Crystal & Symmetry & System & Method & Remark & Result \\
\hline
cubic SrVO3 & Pm-3m & (210) surface & DFT-r2SCAN & - & electron work function 3.34 eV \\
KMgBi & P4/nmm & - & DFT-r2SCAN & - & mean atomic volume 33.6 A^3/atom \\
Hf8C4N & R-3m & dilute Ag solute & DFT-r2SCAN & - & ΔH_sol(Ag) 2.45 eV; dissolution energy of silver at saturation 2.57 eV; misfit volume of Ag -0.5 Å3 \\
La3Pd4 & R-3 & - & DFT-PBEsol & - & formation energy from the elements -0.78 eV/atom \\
Sc4GeSe3 & I4/mmm & - & r2SCAN+rVV10 & - & crystal elongation from the Wulff construction 1.05; degree of flatness of the equilibrium particle shape 1; Wulff-averaged surface energy 0.803 J/m2; formation energy of a 5 nm nanoparticle -1.541 eV/atom; equilibrium morphology sphericity 0.82 \\
Ti15WS32 & R-3m & - & DFT-r2SCAN & - & mean atomic volume 19.6 A^3/atom \\
Ta2W3N6 & P6_3/mcm & neutral missing N atom (VN) & DFT-r2SCAN & - & change in total supercell magnetisation on introducing a vacancy 0.65 μB \\
ZnAlSbTe(01-15) surface & R3m & - & r2SCAN+rVV10 & may be polar & surface formation energy 0.79 J/m2 \\
Pt2SeS & P-4m2 & - & DD-r2SCANH with spin-orbit coupling & - & calculated band gap 0.97 eV \\
NaReO4 & I41/a & neutral O vacancy & r2SCAN+rVV10 & - & change in total supercell magnetisation on introducing a vacancy 0.00 μB \\
LiCrMo2O8 & P-1 & - & r2SCAN+U & - & calculated lowest direct bandgap 2.73 eV; calculated band gap including spin-orbit coupling 2.72 eV \\
Ag16Ga7SbB8S32(1 0 1) surface & I-4 & - & DFT-r2SCAN & - & surface formation energy 0.38 J/m2 \\
MgZn2S3 & Cmc2_1 & - & DFT-r2SCAN & - & K0 71 GPa \\
PbZrO3 (lead zirconate) & Pbam & Fe at an interstitial site (Fe_i) & the study of a defect (r2SCAN, against HSE06's band edges) & - & defect formation energy at mid-gap under the most favorable growth conditions 1.54 eV; interstitial formation energy at mid-gap (elemental reference) 1.05 eV \\
VSiO3(1 1 0) surface & C2/c & - & PET-MAD & - & E_ads(N2, molecular) (MLIP energies and geometries) -2.46 eV \\
Ti2PtSi2 & P4/mbm & - & DFT-r2SCAN & - & calculated band gap 0.00 eV \\